Simulation summary

compound	space group	theory	result
TiRh4Zn2Ge	P4/mmm, tetragonal	r²SCAN	B0 214 GPa
ThCoSi3	I4mm, tetragonal	r²SCAN	modulus of rigidity (G) 78.7 GPa; elastic modulus 199 GPa; lateral contraction ratio ν 0.26; calculated density 7.63 g cm⁻³; hydrostatic bulk modulus 139 GPa; universal anisotropy index (5G_V/GR + KV/KR − 6) 0.05
ThRh2	P6_3/mmc, hexagonal	r²SCAN	worst-axis ρ0λ 52.0 ×10⁻¹⁶ Ω m²
HfZrIn2	P4/mmm, tetragonal	r²SCAN	5p orbital population per In atom (occupied states) 2.3; occupied In 5p band centre relative to EF -3.00 eV
Li2Ag2MgF6	C2/m	r²SCAN	Li-site Vzz 0.024 ×10²¹ V/m²; asymmetry parameter η of the Li EFG tensor 0.56; magnitude of the Li quadrupole coupling constant 0.023 MHz; highest-frequency Li NQR line 0.012 MHz; Ag-site Vzz -6.59 ×10²¹ V/m²; asymmetry parameter η of the Ag EFG tensor 0.65
BaLaNi2	Amm2, orthorhombic	r²SCAN	worst-axis ρ0λ 28.7 ×10⁻¹⁶ Ω m²
K3TlMn2Br9	P-3m1, trigonal	r²SCAN+U+rVV10	Fermi-level DOS projected onto Tl 6s orbitals (per eV per Tl atom) 0.65; Fermi-level DOS projected onto Tl 6p orbitals (per eV per Tl atom) 0.001; Fermi-level DOS projected onto Mn 3d orbitals (per eV per Mn atom) 0.072; Fermi-level DOS projected onto Br 4p orbitals (per eV per Br atom) 0.096
EuAl3CmO7	Cmm2, orthorhombic	r²SCAN	free-carrier plasma frequency 0.37 eV; rms Fermi velocity ⟨v_F²⟩^(1/2) 1.46 ×10⁵ m/s; minimum plasma frequency 0.36 eV; ωp,max 0.38 eV; ρλ along the most favorable axis 948 ×10⁻¹⁶ Ω m²; current spin polarisation P 34 %
SnTe2Se6	C2/m	r²SCAN+rVV10	conduction-band effective mass 0.25 m₀
PdSnF6	R-3, rhombohedral	r²SCAN	absolute local spin moment on Pd including SOC 1.45 Bohr magnetons
Bi2MgMnS4Br2	C2/m, monoclinic	r²SCAN	minimum manganese–sulfur bond distance d_min 2.51 Å; minimum bismuth–sulfur bond distance d_min 2.60 Å; minimum magnesium–sulfur bond distance d_min 2.60 Å; minimum magnesium–bromine bond distance d_min 2.68 Å
SrAgF6	P-1, triclinic	r²SCAN	conduction-band effective mass 4.40 m₀
Tutton's salt K2Zn(SO4)2·6H2O	-	r²SCAN	second-order elastic constant C44 10.4 GPa; second-order elastic constant C55 16.6 GPa; second-order elastic constant C66 9.6 GPa; second-order elastic constant C15 -5.4 GPa; second-order elastic constant C25 0.7 GPa; second-order elastic constant C35 -1.3 GPa
Hf4InGeC2	P-6m2, hexagonal	r²SCAN	modulus of rigidity (G) 103 GPa; elastic modulus 251 GPa; lateral contraction ratio ν 0.22; calculated density 11.5 g cm⁻³; hydrostatic bulk modulus 150 GPa; universal anisotropy index (5G_V/GR + KV/KR − 6) 0.00
chalcopyrite TlCuS2	-	r²SCAN	DOS(EF) 0.017 per eV per atom
TiAuZn4	P6/mmm, hexagonal	r²SCAN	absolute local spin moment on Ti including SOC 0.40 Bohr magnetons